First-principles data

transition-state theory on HSE06-D3(BJ)//r2SCAN+rVV10 run on amorphous SiO₂ with 4.1 OH/nm², tricarbonyl(trimethylenemethane)ruthenium adsorbed on a full inhibitor layer of acetic acid (bound by AcOH + OH* → C2H3O2* + H2O; 3.4 per nm²), less one molecule per cell,, surface cell area 1.45 nm², p = 10 Pa (remark: not checked against measurements; one patch of a glass that a learned potential made; the slab has a lower form; with estimated vibrations) finished: log10 of the equilibrium fractional coverage by the intact molecule at 250 °C, ignoring reactions = -8.2